Formula  Case  Theory  Remark  Result
GaAs (F-43m) with C on 3.12% of the Ga sites (6.9×10²⁰ cm⁻³)  periodic array of neutral dopants, at the undoped r2SCAN lattice  r2SCAN  -  mean normal strain (ε_xx + ε_yy + ε_zz)/3 on freeing the cell -0.423 %; linear lattice strain per unit dopant concentration -6.16 Å³
3C polytype of SiC (F-43m) in which germanium substitutes for 0.926% of the carbon atoms (4.5×10²⁰ dopants per cm³)  host at its undoped r2SCAN lattice constants, with an ordered array of neutral impurities  r2SCAN  not checked against measurements  mean normal strain (ε_xx + ε_yy + ε_zz)/3 on freeing the cell 0.249 %; linear lattice strain per unit dopant concentration 5.56 Å³; computed lattice-strain contribution to the doping-induced band gap change 0.005 eV